r2SCAN meta-GGA run on Ruddlesden-Popper Sr₂ZrO₄ [#139], -4.5% biaxial strain in the (001) plane, other dimensions held finished: energy relative to the unstrained structure = 72.89 meV per atom, mean in-plane stress σ_∥ (positive = tensile) = -18.58 GPa